First-principles data

[DFT (r2SCAN)] monoclinic Ni4V6O15 (C2/c): largest atom-resolved magnetic moment = 1.53 μ_B, saturation magnetic polarisation J_s = 0.00 T, lowest energy among non-FM spin configurations, referenced to FM = -56 meV per magnetic atom